First-principles data

alpha-PbO2-type O$_2$Sn was studied in r²SCAN, where its shear modulus equals 91 GPa and its Young's modulus equals 238 GPa. Experiment gives O2Sn (P42/mnm) a Young's modulus of 230 GPa (typical, dense ceramic). Experiment gives O2Sn (cassiterite (rutile structure), P42/mnm) a shear modulus of 101.8 GPa (298 K, isotropic average).
ScBr2Cl [C2/m] was studied in HSE06+D3, where its calculated band gap equals 4.08 eV.